At the MACE-MPA-0 (machine-learned potential) level, Li2NaTa3O9 [P-3m1, trigonal] shows a lowest ω_opt(Γ) (< 0 if imaginary) of -99.55 cm-1.

According to MACE-MPA-0 (machine-learned potential), Ta5Au7 [C2/m, monoclinic] has a lowest ω_opt(Γ) (< 0 if imaginary) of 46.27 cm-1.

At the DFT-PBEsol level, CdHg2Zn2Te5 [R3m, rhombohedral] shows a lowest ω_opt(Γ) (< 0 if imaginary) of 18.32 cm-1.

According to SevenNet-0+D3(BJ) (machine-learned potential), CdBiO2F [P21/m, monoclinic] has a lowest ω_opt(Γ) (< 0 if imaginary) of 39.52 cm-1.

According to SevenNet-0 (machine-learned potential), MgInAlSe4 [I-4, tetragonal] has a lowest ω_opt(Γ) (< 0 if imaginary) of 62.77 cm-1.

At the PET-OMat-S (machine-learned potential) level, Mo5Ag3 [Cmm2] shows a lowest ω_opt(Γ) (< 0 if imaginary) of -44.29 cm-1.

At the PBEsol+D3(BJ) level, MgCd3S2Se2 [R3m, rhombohedral] shows a lowest ω_opt(Γ) (< 0 if imaginary) of 25.61 cm-1.

According to PET-OMat-S (machine-learned potential), In4B2N4AsP [Cm, monoclinic] has a lowest ω_opt(Γ) (< 0 if imaginary) of 76.65 cm-1.

At the DFT-r2SCAN level, PtFePdNi [P2/m, monoclinic] shows a lowest ω_opt(Γ) (< 0 if imaginary) of 73.31 cm-1.

According to PET-OMat-S+D3(BJ) (machine-learned potential), GaAl4As2Sb3 [I-4m2] has a lowest ω_opt(Γ) (< 0 if imaginary) of 50.85 cm-1.

At the HSE06+D3 level, SnF4 [C2/c] (at 4 GPa) shows a lowest ω_opt(Γ) (< 0 if imaginary) of 124.5 cm-1.

According to PET-OMat-S (machine-learned potential), Sr2PtI [P21/m, monoclinic] has a lowest ω_opt(Γ) (< 0 if imaginary) of 45.07 cm-1.

According to EAM (force field), Co2Pt3Ni3 [Pm] has a lowest ω_opt(Γ) (< 0 if imaginary) of 75.05 cm-1.

At the PET-OMat-S (machine-learned potential) level, Pb3SnHg2Te6 [P3m1] shows a lowest ω_opt(Γ) (< 0 if imaginary) of -29.94 cm-1.

According to MACE-MPA-0 (machine-learned potential), DyNb2Al4 [I4/mmm] has a lowest ω_opt(Γ) (< 0 if imaginary) of 84.14 cm-1.

According to PET-OMat-S (machine-learned potential), PtMnPb2O6 [R-3, rhombohedral] has a lowest ω_opt(Γ) (< 0 if imaginary) of 15.14 cm-1.

According to PET-OMAD-S (machine-learned potential), Y2S2Te [I4/mmm] has a lowest ω_opt(Γ) (< 0 if imaginary) of -41.87 cm-1.

At the DFT-r2SCAN level, hcp Mg [P63/mmc] (+3% biaxial strain in the (0001) plane) (remark: doubtful: the k-mesh, or the interpolation on it, may be too coarse) shows a lowest ω_opt(Γ) (< 0 if imaginary) of 136.0 cm-1.

At the rVV10 level, C22H18N2O2S4 [P21/c, monoclinic] (at 2 GPa) shows a lowest ω_opt(Γ) (< 0 if imaginary) of 29.21 cm-1.

According to MACE-MPA-0+D3(BJ) (machine-learned potential), Sr3Bi2Te6 [R-3m, rhombohedral] has a lowest ω_opt(Γ) (< 0 if imaginary) of 27.83 cm-1.

At the optPBE-vdW level, Mg2SiSe4 [Fd-3m, cubic] shows a lowest ω_opt(Γ) (< 0 if imaginary) of 66.42 cm-1.

At the PET-OMat-S (machine-learned potential) level, Cr2TiNbN4 [Cm, monoclinic] shows a lowest ω_opt(Γ) (< 0 if imaginary) of 92.72 cm-1.

At the DFT-PBEsol level, Ti7Ni [Im-3m] shows a lowest ω_opt(Γ) (< 0 if imaginary) of -166.7 cm-1.

At the SevenNet-0 (machine-learned potential) level, Nb6V5Ni [Immm] shows a lowest ω_opt(Γ) (< 0 if imaginary) of 74.57 cm-1.

According to DFT-r2SCAN, Ni5Al4Ge [P4/mmm, tetragonal] has a lowest ω_opt(Γ) (< 0 if imaginary) of 69.24 cm-1.

At the MACE-MPA-0 (machine-learned potential) level, ScNb4Fe5 [P4/mmm, tetragonal] shows a lowest ω_opt(Γ) (< 0 if imaginary) of 56.12 cm-1.

At the DFT-PBEsol level, C4H12I4N2 [P-1, triclinic] shows a lowest ω_opt(Γ) (< 0 if imaginary) of 29.07 cm-1, an orientationally averaged electronic relative permittivity εr,∞ of 4.367 and a mean long-wavelength refractive index of 2.090.

At the PET-OMat-S (machine-learned potential) level, Fe6AlSi [R-3m, rhombohedral] shows a lowest ω_opt(Γ) (< 0 if imaginary) of 140.5 cm-1.

At the PET-OMAD-S (machine-learned potential) level, Nb2MoWSe10 [P-4m2, tetragonal] shows a lowest ω_opt(Γ) (< 0 if imaginary) of -31.73 cm-1.

At the MACE-MPA-0 (machine-learned potential) level, Y2TiHf3Ir6 [Immm, orthorhombic] shows a lowest ω_opt(Γ) (< 0 if imaginary) of 41.84 cm-1.

At the EAM (force field) level, L10 FeNi [P4/mmm, tetragonal] shows a lowest ω_opt(Γ) (< 0 if imaginary) of 376.2 cm-1.

At the DFT-PBEsol level, TiCuAl [Imma, orthorhombic] shows a lowest ω_opt(Γ) (< 0 if imaginary) of 109.0 cm-1.